Relaxed structures from a DFT study of RuO4 adsorbed on bare CoSi2(111), ending in a Si-Co-Si trilayer

They can include metastable forms and reference structures, such as a clean host or a free molecule. Learned potentials proposed many of the starting structures, and made any amorphous part.

A slab (Co27O4RuSi54), relaxed in r2SCAN+rVV10 with the first 27 atoms held:
86
Lattice="11.2586 0 0 -5.6293 9.7502 0 0 0 25" pbc="T T F"
Si 0 0 5
Si 3.753 0 5
Si 7.506 0 5
Si -1.876 3.25 5
Si 1.876 3.25 5
Si 5.629 3.25 5
Si -3.753 6.5 5
Si 0 6.5 5
Si 3.753 6.5 5
Co 0 2.167 5.766
Co 3.753 2.167 5.766
Co 7.506 2.167 5.766
Co -1.876 5.417 5.766
Co 1.876 5.417 5.766
Co 5.629 5.417 5.766
Co -3.753 8.667 5.766
Co 0 8.667 5.766
Co 3.753 8.667 5.766
Si 1.876 1.083 6.532
Si 5.629 1.083 6.532
Si 9.382 1.083 6.532
Si 0 4.333 6.532
Si 3.753 4.333 6.532
Si 7.506 4.333 6.532
Si -1.876 7.583 6.532
Si 1.876 7.583 6.532
Si 5.629 7.583 6.532
Si -0.005 2.158 8.045
Si 3.762 2.157 8.044
Si -1.871 5.407 8.021
Si 5.63 5.406 8.021
Si -3.751 8.614 8.026
Si 0.013 8.668 8.04
Si 3.744 8.669 8.04
Si 7.509 2.206 8.056
Si 1.879 5.415 8.05
Co 1.879 1.025 8.8
Co -0.011 4.326 8.834
Co 3.77 4.325 8.834
Co -1.855 7.55 8.831
Co 5.613 7.55 8.83
Co 5.642 1.099 8.877
Co 9.375 1.097 8.88
Co 7.51 4.397 8.893
Co 1.879 7.586 8.888
Si 1.88 3.221 9.532
Si -1.855 9.736 9.548
Si 5.615 9.736 9.548
Si -1.88 3.257 9.613
Si 5.641 3.257 9.611
Si 0.029 6.468 9.622
Si 3.73 6.47 9.619
Si 7.508 0.002 9.654
Si -3.749 6.58 9.675
Si 1.882 0.993 11.051
Si 0.061 4.279 11.127
Si 3.707 4.278 11.13
Si 7.512 4.444 11.139
Si -1.76 7.568 11.073
Si 5.52 7.568 11.071
Si 5.635 1.103 11.186
Si 9.388 1.105 11.188
Si 1.879 7.546 11.212
Co 1.882 3.097 11.787
Co -1.891 9.672 11.835
Co 5.653 9.67 11.836
Co -1.916 3.384 11.905
Co 5.683 3.379 11.9
Co 0.013 6.396 11.931
Co 3.745 6.399 11.927
Co 7.51 0.009 11.95
Co -3.751 7.199 12.146
Si 7.511 2.174 12.526
Si 3.739 8.624 12.547
Si -0.078 2.125 12.586
Si 3.841 2.126 12.587
Si -2.063 5.63 12.585
Si 5.815 5.624 12.579
Si 0.018 8.623 12.552
Si 1.88 5.309 12.727
Si -3.745 9.337 13.174
O -0.059 2.474 14.191
O 3.817 2.471 14.193
Ru 1.88 2.742 14.161
O 1.877 0.693 14.338
O 1.881 4.68 14.258

A slab (Co27O4RuSi54), relaxed in r2SCAN+rVV10 with the first 27 atoms held:
86
Lattice="11.2586 0 0 -5.6293 9.7502 0 0 0 25" pbc="T T F"
Si 0 0 5
Si 3.753 0 5
Si 7.506 0 5
Si -1.876 3.25 5
Si 1.876 3.25 5
Si 5.629 3.25 5
Si -3.753 6.5 5
Si 0 6.5 5
Si 3.753 6.5 5
Co 0 2.167 5.766
Co 3.753 2.167 5.766
Co 7.506 2.167 5.766
Co -1.876 5.417 5.766
Co 1.876 5.417 5.766
Co 5.629 5.417 5.766
Co -3.753 8.667 5.766
Co 0 8.667 5.766
Co 3.753 8.667 5.766
Si 1.876 1.083 6.532
Si 5.629 1.083 6.532
Si 9.382 1.083 6.532
Si 0 4.333 6.532
Si 3.753 4.333 6.532
Si 7.506 4.333 6.532
Si -1.876 7.583 6.532
Si 1.876 7.583 6.532
Si 5.629 7.583 6.532
Si 0.008 2.162 8.034
Si 3.763 2.157 8.032
Si 7.515 2.167 8.032
Si -1.864 5.418 8.034
Si 1.854 5.397 8.036
Si 5.647 5.405 8.041
Si -0.004 8.683 8.027
Si 3.741 8.677 8.041
Si -3.713 8.685 8.056
Co 5.639 1.089 8.833
Co 9.39 1.081 8.84
Co 3.75 4.319 8.84
Co 7.523 4.335 8.848
Co 1.845 7.576 8.844
Co 5.637 7.591 8.849
Co 1.892 1.106 8.87
Co -0.009 4.32 8.854
Co -1.837 7.577 8.867
Si 3.725 6.49 9.451
Si 0.017 0.032 9.633
Si 3.773 0.01 9.638
Si 7.506 0.005 9.617
Si 5.641 3.248 9.621
Si -3.724 6.506 9.603
Si 9.369 3.224 9.652
Si 1.891 3.264 9.672
Si 0.016 6.48 9.682
Si 5.659 1.089 11.112
Si 9.375 1.09 11.117
Si -0.04 4.277 11.068
Si 3.763 4.328 11.138
Si 7.535 4.345 11.123
Si 1.879 7.58 11.139
Si 5.771 7.689 11.131
Si 1.928 1.139 11.165
Si -1.777 7.609 11.154
Co 3.903 6.585 11.687
Co 3.792 0.013 11.938
Co 5.65 3.284 11.921
Co -3.681 6.543 11.901
Co 1.895 9.723 11.92
Co 0.061 0.068 11.952
Co 9.386 3.195 12.011
Co 1.875 3.362 12.03
Co 0.081 6.348 12.071
Si 5.696 5.453 12.478
Si 3.817 8.703 12.498
Si 7.438 2.109 12.567
Si 3.838 2.162 12.579
Si -1.931 5.478 12.618
Si -3.713 8.694 12.603
Si 0.029 8.669 12.598
Si -0.022 2.131 12.672
Si 2.223 5.629 12.663
O -1.725 4.259 13.715
O 0.797 3.103 13.763
Ru 0.199 4.998 14.254
O 2.108 5.35 14.268
O -0.531 5.835 15.479

A slab (Co27O4RuSi54), relaxed in r2SCAN+rVV10 with the first 27 atoms held:
86
Lattice="11.2586 0 0 -5.6293 9.7502 0 0 0 25" pbc="T T F"
Si 0 0 5
Si 3.753 0 5
Si 7.506 0 5
Si -1.876 3.25 5
Si 1.876 3.25 5
Si 5.629 3.25 5
Si -3.753 6.5 5
Si 0 6.5 5
Si 3.753 6.5 5
Co 0 2.167 5.766
Co 3.753 2.167 5.766
Co 7.506 2.167 5.766
Co -1.876 5.417 5.766
Co 1.876 5.417 5.766
Co 5.629 5.417 5.766
Co -3.753 8.667 5.766
Co 0 8.667 5.766
Co 3.753 8.667 5.766
Si 1.876 1.083 6.532
Si 5.629 1.083 6.532
Si 9.382 1.083 6.532
Si 0 4.333 6.532
Si 3.753 4.333 6.532
Si 7.506 4.333 6.532
Si -1.876 7.583 6.532
Si 1.876 7.583 6.532
Si 5.629 7.583 6.532
Si 0.007 2.153 8.038
Si 3.77 2.162 8.043
Si 7.506 2.158 8.037
Si -1.895 5.421 8.039
Si 1.884 5.409 8.045
Si 5.632 5.421 8.027
Si -3.756 8.666 8.021
Si 0.002 8.669 8.05
Si 3.753 8.663 8.031
Co 1.903 1.074 8.844
Co 9.377 1.075 8.849
Co -0.012 4.329 8.828
Co -1.882 7.599 8.841
Co 1.877 7.583 8.844
Co 5.629 7.587 8.816
Co 5.642 1.08 8.914
Co 3.777 4.324 8.854
Co 7.486 4.313 8.851
Si 0.012 0 9.628
Si 9.375 3.247 9.635
Si 1.873 3.254 9.599
Si -0.005 6.508 9.622
Si 3.747 6.508 9.625
Si 7.505 6.494 9.616
Si 5.624 3.257 9.71
Si -1.885 9.726 9.693
Si 1.896 9.723 9.682
Si 1.89 1.073 11.109
Si 5.582 1.071 11.123
Si 9.423 1.081 11.115
Si -0.042 4.339 11.114
Si 3.796 4.349 11.129
Si 7.498 4.324 11.115
Si -1.904 7.604 11.124
Si 5.649 7.58 11.072
Si 1.862 7.638 11.156
Co 0.041 0.015 11.927
Co 1.848 3.29 11.88
Co 0 6.492 11.914
Co 3.732 6.494 11.921
Co 7.505 6.469 11.904
Co 7.602 0.026 12.01
Co 9.357 3.254 11.96
Co 5.622 3.224 12.118
Co -1.897 9.723 12.087
Si 0.005 2.177 12.544
Si 3.882 8.612 12.536
Si 3.585 2.282 12.64
Si -1.876 5.441 12.566
Si 1.857 5.425 12.556
Si 5.623 5.529 12.561
Si -3.82 8.58 12.584
Si -0.268 8.27 13.068
Si 7.925 2.478 13.31
Ru 5.722 0.955 13.458
O 7.744 0.87 13.713
O 3.709 1.079 13.77
O 6.444 2.961 13.877
O 0.019 8.902 14.504

A slab (Co27O4RuSi54, net moment 2.6 μB), relaxed in r2SCAN+rVV10 with the first 27 atoms held:
86
Lattice="11.2586 0 0 -5.6293 9.7502 0 0 0 25" pbc="T T F"
Si 0 0 5
Si 3.753 0 5
Si 7.506 0 5
Si -1.876 3.25 5
Si 1.876 3.25 5
Si 5.629 3.25 5
Si -3.753 6.5 5
Si 0 6.5 5
Si 3.753 6.5 5
Co 0 2.167 5.766
Co 3.753 2.167 5.766
Co 7.506 2.167 5.766
Co -1.876 5.417 5.766
Co 1.876 5.417 5.766
Co 5.629 5.417 5.766
Co -3.753 8.667 5.766
Co 0 8.667 5.766
Co 3.753 8.667 5.766
Si 1.876 1.083 6.532
Si 5.629 1.083 6.532
Si 9.382 1.083 6.532
Si 0 4.333 6.532
Si 3.753 4.333 6.532
Si 7.506 4.333 6.532
Si -1.876 7.583 6.532
Si 1.876 7.583 6.532
Si 5.629 7.583 6.532
Si 0.013 2.166 8.033
Si 3.744 2.165 8.032
Si 1.877 5.429 8.032
Si -3.752 8.645 8.025
Si 0.01 8.661 8.021
Si 3.747 8.661 8.021
Si 7.509 2.194 8.051
Si -1.887 5.413 8.051
Si 5.643 5.413 8.05
Co 1.879 1.056 8.82
Co 5.638 1.079 8.842
Co 9.379 1.078 8.843
Co 0.002 4.336 8.835
Co 3.754 4.336 8.834
Co -1.844 7.561 8.837
Co 1.879 7.598 8.832
Co 5.601 7.561 8.837
Co 7.509 4.377 9.171
Si -1.815 3.216 9.499
Si 5.573 3.218 9.498
Si 3.77 0 9.552
Si 1.878 3.249 9.576
Si 0.052 6.481 9.632
Si 3.706 6.481 9.631
Si -3.75 6.668 9.642
Si 1.879 9.74 9.64
Si 5.617 9.749 9.554
Si 1.878 1.052 11.075
Si 5.662 1.095 11.139
Si 9.355 1.097 11.14
Si -0.014 4.329 11.143
Si 3.772 4.326 11.142
Si -1.719 7.596 11.089
Si 1.878 7.612 11.109
Si 5.477 7.595 11.09
Si 7.508 5.067 11.441
Co 5.973 3.434 11.687
Co 9.043 3.435 11.688
Co 1.879 3.152 11.849
Co -1.883 9.714 11.841
Co 5.64 9.712 11.843
Co 7.508 0.001 11.963
Co 0.1 6.455 11.96
Co 3.656 6.453 11.957
Co -3.75 7.308 12.066
Si -0.243 2.287 12.532
Si 3.998 2.284 12.533
Si 7.507 2.06 12.636
Si 0.031 8.662 12.574
Si 3.724 8.66 12.573
Si -1.791 5.575 12.7
Si 5.543 5.569 12.699
Si 1.875 5.319 12.889
Si -3.747 9.412 13.174
O -0.083 2.596 14.122
O 3.838 2.593 14.123
Ru 1.878 2.735 14.223
O 1.874 0.739 14.367
O 1.879 4.709 14.401

A slab (Co27O4RuSi54, net moment 1.5 μB), relaxed in rev-vdW-DF2 with the first 27 atoms held:
86
Lattice="11.3464 0 0 -5.6732 9.8263 0 0 0 25.195" pbc="T T F"
Si 0 0 5.039
Si 3.782 0 5.039
Si 7.564 0 5.039
Si -1.891 3.275 5.039
Si 1.891 3.275 5.039
Si 5.673 3.275 5.039
Si -3.782 6.551 5.039
Si 0 6.551 5.039
Si 3.782 6.551 5.039
Co 0 2.184 5.811
Co 3.782 2.184 5.811
Co 7.565 2.184 5.811
Co -1.891 5.459 5.811
Co 1.891 5.459 5.811
Co 5.673 5.459 5.811
Co -3.782 8.735 5.811
Co 0 8.735 5.811
Co 3.782 8.735 5.811
Si 1.891 1.091 6.583
Si 5.673 1.091 6.583
Si 9.455 1.091 6.583
Si 0 4.367 6.583
Si 3.782 4.367 6.583
Si 7.564 4.367 6.583
Si -1.891 7.642 6.583
Si 1.891 7.642 6.583
Si 5.673 7.642 6.583
Si 0.012 2.182 8.1
Si 3.774 2.182 8.099
Si 7.568 2.216 8.113
Si -1.901 5.459 8.114
Si 1.892 5.476 8.1
Si 5.686 5.459 8.114
Si -3.78 8.702 8.087
Si 0.008 8.728 8.085
Si 3.779 8.728 8.085
Co 1.894 1.055 8.873
Co 5.684 1.088 8.909
Co 9.451 1.087 8.91
Co 0.007 4.375 8.906
Co 3.779 4.375 8.905
Co -1.859 7.618 8.913
Co 5.646 7.619 8.913
Co 1.894 7.661 8.908
Co 7.567 4.418 9.205
Si 3.801 -0.001 9.64
Si -1.831 3.249 9.582
Si 5.619 3.25 9.581
Si 5.661 9.825 9.641
Si 1.894 3.265 9.653
Si 0.049 6.537 9.719
Si 3.741 6.538 9.718
Si 1.894 9.82 9.724
Si -3.779 6.718 9.75
Si 1.894 1.036 11.136
Si 5.709 1.123 11.225
Si 9.428 1.125 11.226
Si 0.007 4.361 11.242
Si 3.783 4.359 11.241
Si -1.745 7.675 11.194
Si 1.894 7.672 11.21
Si 5.535 7.676 11.194
Si 7.568 5.022 11.5
Co 5.961 3.451 11.796
Co 9.174 3.451 11.798
Co 11.341 -0.001 11.944
Co 1.894 3.14 11.946
Co -1.88 9.825 11.942
Co 7.568 0.014 12.057
Co 0.093 6.505 12.056
Co 3.696 6.504 12.054
Co -3.779 7.256 12.194
Si 7.565 2.106 12.739
Si -0.244 2.311 12.682
Si 4.029 2.308 12.68
Si 0.032 8.737 12.709
Si 3.753 8.736 12.709
Si -1.849 5.648 12.815
Si 5.635 5.645 12.812
Si 1.892 5.37 12.996
Si -3.777 9.427 13.264
O -0.089 2.626 14.285
O 3.876 2.62 14.284
Ru 1.894 2.761 14.292
O 1.89 0.782 14.385
O 1.897 4.735 14.513

A slab (Co27O4RuSi54, net moment 2.2 μB), relaxed in vdW-DF2 with the first 27 atoms held:
86
Lattice="11.6053 0 0 -5.8027 10.0505 0 0 0 25.77" pbc="T T F"
Si 0 0 5.154
Si 3.869 0 5.154
Si 7.737 0 5.154
Si -1.934 3.35 5.154
Si 1.934 3.35 5.154
Si 5.802 3.35 5.154
Si -3.869 6.7 5.154
Si 0 6.7 5.154
Si 3.869 6.7 5.154
Co 0 2.234 5.944
Co 3.869 2.234 5.944
Co 7.737 2.234 5.944
Co -1.934 5.584 5.944
Co 1.934 5.584 5.944
Co 5.802 5.584 5.944
Co -3.869 8.934 5.944
Co 0 8.934 5.944
Co 3.869 8.934 5.944
Si 1.934 1.116 6.733
Si 5.802 1.116 6.733
Si 9.671 1.116 6.733
Si 0 4.466 6.733
Si 3.869 4.466 6.733
Si 7.737 4.466 6.733
Si -1.934 7.817 6.733
Si 1.934 7.817 6.733
Si 5.802 7.817 6.733
Si 0.008 2.242 8.287
Si 3.867 2.241 8.286
Si 7.741 2.28 8.29
Si -1.929 5.575 8.285
Si 1.936 5.6 8.273
Si 5.802 5.575 8.285
Si -3.865 8.884 8.279
Si 0.012 8.927 8.266
Si 3.864 8.927 8.266
Co 1.938 1.076 9.07
Co 5.816 1.121 9.124
Co 9.666 1.12 9.125
Co 0.014 4.48 9.118
Co 3.859 4.479 9.118
Co -1.891 7.778 9.13
Co 1.939 7.831 9.118
Co 5.768 7.778 9.13
Co 7.74 4.519 9.349
Si -1.873 3.337 9.808
Si 5.747 3.338 9.806
Si -1.918 10.046 9.828
Si 5.794 10.045 9.83
Si 1.937 3.336 9.872
Si 1.938 10.044 9.948
Si 0.057 6.678 9.984
Si 3.822 6.679 9.983
Si -3.864 6.854 9.969
Si 1.94 1.035 11.404
Si 5.867 1.154 11.505
Si 9.618 1.157 11.506
Si 3.875 4.448 11.516
Si 0.003 4.451 11.516
Si -1.75 7.821 11.481
Si 5.632 7.824 11.483
Si 1.939 7.87 11.456
Si 7.742 5.123 11.723
Co 6.13 3.517 12.067
Co 9.351 3.517 12.069
Co 1.936 3.153 12.189
Co -1.892 10.043 12.155
Co 5.769 10.047 12.157
Co 7.742 0.01 12.335
Co 0.141 6.614 12.406
Co 3.738 6.614 12.404
Co -3.861 7.353 12.447
Si -0.278 2.381 12.931
Si 4.148 2.373 12.927
Si 0.05 8.907 13.021
Si 3.824 8.905 13.02
Si 7.738 2.129 13.079
Si -1.907 5.76 13.117
Si 5.782 5.757 13.115
Si -3.859 9.528 13.527
Si 1.938 5.697 13.609
O -0.073 2.59 14.55
O 3.946 2.583 14.546
O 1.932 0.596 14.7
Ru 1.937 2.665 14.714
O 1.941 4.727 14.908

A slab (Co27O4RuSi54), relaxed in rev-vdW-DF2 with the first 27 atoms held:
86
Lattice="11.3464 0 0 -5.6732 9.8263 0 0 0 25.195" pbc="T T F"
Si 0 0 5.039
Si 3.782 0 5.039
Si 7.564 0 5.039
Si -1.891 3.275 5.039
Si 1.891 3.275 5.039
Si 5.673 3.275 5.039
Si -3.782 6.551 5.039
Si 0 6.551 5.039
Si 3.782 6.551 5.039
Co 0 2.184 5.811
Co 3.782 2.184 5.811
Co 7.565 2.184 5.811
Co -1.891 5.459 5.811
Co 1.891 5.459 5.811
Co 5.673 5.459 5.811
Co -3.782 8.735 5.811
Co 0 8.735 5.811
Co 3.782 8.735 5.811
Si 1.891 1.091 6.583
Si 5.673 1.091 6.583
Si 9.455 1.091 6.583
Si 0 4.367 6.583
Si 3.782 4.367 6.583
Si 7.564 4.367 6.583
Si -1.891 7.642 6.583
Si 1.891 7.642 6.583
Si 5.673 7.642 6.583
Si 0.009 2.214 8.098
Si 3.791 2.185 8.092
Si 7.573 2.182 8.085
Si -1.904 5.449 8.119
Si 1.905 5.432 8.094
Si 5.675 5.451 8.101
Si -0.001 8.71 8.099
Si 3.783 8.729 8.092
Si -3.788 8.754 8.117
Co 5.681 1.081 8.871
Co 9.487 1.103 8.878
Co 3.797 4.343 8.925
Co 1.892 7.606 8.894
Co 5.671 7.648 8.916
Co -1.908 7.651 8.943
Co 1.887 1.133 8.965
Co 7.54 4.336 8.952
Co 0.008 4.378 8.954
Si 1.917 9.811 9.617
Si 3.798 0.005 9.715
Si -1.889 3.276 9.727
Si 3.793 6.509 9.729
Si 7.556 6.538 9.697
Si 5.671 9.818 9.711
Si 5.646 3.233 9.766
Si 1.899 3.328 9.79
Si -0.017 6.567 9.758
Si 5.758 1.006 11.112
Si 9.478 1.064 11.152
Si 1.956 1.165 11.21
Si 3.776 4.295 11.237
Si 1.955 7.61 11.175
Si 5.636 7.647 11.213
Si 7.474 4.264 11.27
Si 0 4.416 11.261
Si -1.908 7.724 11.28
Co 1.966 9.79 11.901
Co 0.043 0.037 12.045
Co 3.822 0.136 12.022
Co 9.434 3.28 12.045
Co 7.519 6.479 11.986
Co 3.832 6.479 12.055
Co -0.038 6.641 12.082
Co 5.561 3.047 12.175
Co 1.894 3.371 12.167
Si 7.598 2.106 12.71
Si 5.687 5.323 12.736
Si -1.899 5.48 12.692
Si 1.85 5.646 12.734
Si 3.794 8.706 12.679
Si 0.169 8.787 12.793
Si -0.259 2.166 12.929
Si -3.864 8.514 12.876
Ru 1.929 1.083 13.571
Si 4.626 1.679 13.751
O 1.011 2.882 13.798
O -0.642 9.819 13.864
O -3.319 9.083 14.31
O 3.43 1.932 14.782

A slab (Co27O4RuSi54), relaxed in vdW-DF2 with the first 27 atoms held:
86
Lattice="11.6053 0 0 -5.8027 10.0505 0 0 0 25.77" pbc="T T F"
Si 0 0 5.154
Si 3.869 0 5.154
Si 7.737 0 5.154
Si -1.934 3.35 5.154
Si 1.934 3.35 5.154
Si 5.802 3.35 5.154
Si -3.869 6.7 5.154
Si 0 6.7 5.154
Si 3.869 6.7 5.154
Co 0 2.234 5.944
Co 3.869 2.234 5.944
Co 7.737 2.234 5.944
Co -1.934 5.584 5.944
Co 1.934 5.584 5.944
Co 5.802 5.584 5.944
Co -3.869 8.934 5.944
Co 0 8.934 5.944
Co 3.869 8.934 5.944
Si 1.934 1.116 6.733
Si 5.802 1.116 6.733
Si 9.671 1.116 6.733
Si 0 4.466 6.733
Si 3.869 4.466 6.733
Si 7.737 4.466 6.733
Si -1.934 7.817 6.733
Si 1.934 7.817 6.733
Si 5.802 7.817 6.733
Si 3.895 2.232 8.27
Si 7.761 2.225 8.272
Si 0.025 2.289 8.285
Si -1.959 5.554 8.274
Si 1.974 5.563 8.267
Si 5.815 5.602 8.276
Si -0.009 8.901 8.268
Si 3.856 8.938 8.257
Si -3.879 8.956 8.277
Co 5.817 1.09 9.094
Co 9.728 1.126 9.106
Co 3.91 4.438 9.129
Co -1.972 7.786 9.11
Co 1.933 7.786 9.103
Co 5.787 7.858 9.138
Co 1.959 1.166 9.215
Co 7.713 4.43 9.165
Co 0.02 4.527 9.179
Si 7.763 0.003 9.902
Si 0.013 0.005 10.046
Si -1.914 3.358 9.973
Si 3.878 6.651 9.987
Si 7.683 6.672 9.979
Si -0.015 6.771 10.039
Si -1.888 10.025 9.965
Si 5.787 3.281 10.061
Si 1.953 3.44 10.052
Si 5.798 1.008 11.433
Si 9.734 1.123 11.434
Si -2.05 7.753 11.426
Si 2.026 7.833 11.421
Si 1.967 1.134 11.454
Si 3.896 4.391 11.507
Si 7.679 4.408 11.539
Si -0.003 4.666 11.54
Si 5.739 7.836 11.461
Co 2.037 10.042 12.228
Co -1.874 3.422 12.345
Co -1.853 9.857 12.31
Co 1.898 3.625 12.432
Co 3.908 6.625 12.366
Co 7.645 6.655 12.361
Co 0.022 0.03 12.498
Co 5.817 3.163 12.485
Co -0.06 7.045 12.483
Si 7.873 2.207 13.006
Si 5.79 5.432 13.089
Si -1.918 5.677 13.064
Si 1.835 5.903 13.086
Si 3.867 8.89 13.064
Si -0.345 2.188 13.469
Si -4.193 8.624 13.471
Si 0.289 9.258 13.481
Ru 2.104 1.245 13.743
O 1.005 2.983 14.104
O -2.833 9.409 14.054
Si 4.978 1.88 14.227
O 5.616 0.356 14.635
O 3.606 2.152 14.999
